First-principles data

Nb₂WCrN₄ (No. 38), -1% equibiaxial strain in (001) by PET-OMat-S (machine-learned potential) => strain-induced change in total energy 4.273 meV/atom, mean in-plane stress σ_∥ (positive = tensile) -6.867 GPa
thallous sulfide, 2D slab by MACE-MPA-0 (machine-learned potential) => mean 2D Young's modulus 10.70 N/m